Within PW91, the zinc-blende TaC(110) surface (8.4 Å film) is found to have a work function of 4.15 eV. As measured, TaC (Fm-3m) has a work function of 3.7 eV (approximate, in vacuum). Within PW91, the (111) surface of Co (Fm-3m) (8.0 Å film) is found to have a work function of 5.09 eV. Measurements on Co (fcc, Fm-3m) find a work function of 5 eV.